La2PtRu3 (No. 166), at the lattice parameters of La2Ru3Co; r2SCAN meta-GGA; min. optical phonon freq. at Γ (imag. as negative): 58.79 1/cm
β-CCuNS (No. 186); vdW-DF2; min. optical phonon freq. at Γ (imag. as negative): 30.74 1/cm
AlScCu2O2Te2 (P4mm); r2SCAN meta-GGA; min. optical phonon freq. at Γ (imag. as negative): -32.87 1/cm
Ge3S2Se3Te (P3m1), on the lattice of Hf3S2Se3Te; rVV10; min. optical phonon freq. at Γ (imag. as negative): -34.28 1/cm
hexagonal cadmium sulfide; PET-MAD-S 1.6 (machine-learned potential); min. optical phonon freq. at Γ (imag. as negative): 40.39 1/cm
Al2In3P4Sb (No. 160); PET-MAD-S 1.6 (machine-learned potential); min. optical phonon freq. at Γ (imag. as negative): 32.70 1/cm
Ca3InO (Pm-3m); r2SCAN meta-GGA; min. optical phonon freq. at Γ (imag. as negative): 111.1 1/cm
KSe4TeTl (No. 8), +1.6% (001) biaxial strain; r2SCAN meta-GGA; min. optical phonon freq. at Γ (imag. as negative): 29.63 1/cm
Mg2Si2Y (No. 123), +0.8% (001) biaxial strain; HSEsol; min. optical phonon freq. at Γ (imag. as negative): 145.5 1/cm
HfCuGe (P63mc), on the lattice of HfCuSn; PET-OMat-S (machine-learned potential); min. optical phonon freq. at Γ (imag. as negative): 78.91 1/cm
half-Heusler RuTeZr; WC; min. optical phonon freq. at Γ (imag. as negative): 189.3 1/cm
thortveitite (scandium disilicate) (No. 12), -0.5% [001] uniaxial strain; r2SCAN meta-GGA; min. optical phonon freq. at Γ (imag. as negative): 139.1 1/cm; ⟨ε_∞⟩: 3.336; zero-frequency electronic refractive index (directional average): 1.826; vs measured: unstrained Sc2Si2O7 (thortveitite, C2/m): refractive index 1.793 (single crystal, at 589 nm, middle principal value)
AuTiZr2 (No. 123), -0.8% (100) biaxial strain; DFT (PBEsol); min. optical phonon freq. at Γ (imag. as negative): 92.03 1/cm
AlN6Sc2Y3 (No. 65); PET-OMAD-S (machine-learned potential); min. optical phonon freq. at Γ (imag. as negative): -272.1 1/cm
rock-salt scandium monosulfide, -2.25% strain along [001], no Poisson relaxation; DFT (PBEsol); min. optical phonon freq. at Γ (imag. as negative): 322.9 1/cm
RuCu2Ag (F-43m); HSEsol; min. optical phonon freq. at Γ (imag. as negative): 146.6 1/cm
InRuSc2 (No. 123); r2SCAN meta-GGA; min. optical phonon freq. at Γ (imag. as negative): 110.2 1/cm
Ga3TiV2 (No. 65), +2.4% strain along [010], no Poisson relaxation; DFT (PBEsol); min. optical phonon freq. at Γ (imag. as negative): 164.9 1/cm
ZrGeO4 (zirconium germanate) (No. 141); r2SCAN meta-GGA; min. optical phonon freq. at Γ (imag. as negative): 109.4 1/cm; isotropic average of the lattice thermal conductivity tensor at 300 K: 13.99 W/mK; basal-plane (⊥ c) lattice thermal conductivity at T = 300 K: 13.21 W/mK; lattice thermal conductivity parallel to c (300 K): 15.57 W/mK; average κ_L at 300 K (isotopically pure): 14.22 W/mK
InO3Sb (No. 160), under an applied pressure of 4.5 GPa; DFT (PBEsol); min. optical phonon freq. at Γ (imag. as negative): 122.5 1/cm; ⟨ε_∞⟩: 4.661; zero-frequency electronic refractive index (directional average): 2.159
AgTi2 (No. 139), -1% [001] uniaxial strain; HSE12s; min. optical phonon freq. at Γ (imag. as negative): 131.4 1/cm
CoMn2Ni9 (No. 164); r2SCAN meta-GGA; min. optical phonon freq. at Γ (imag. as negative): 127.6 1/cm
PdSe2Br2Cl4 (P-1), at 4 GPa; rVV10; min. optical phonon freq. at Γ (imag. as negative): 50.64 1/cm
Ag3Nb4 (No. 191); DFT (PBEsol); min. optical phonon freq. at Γ (imag. as negative): 85.61 1/cm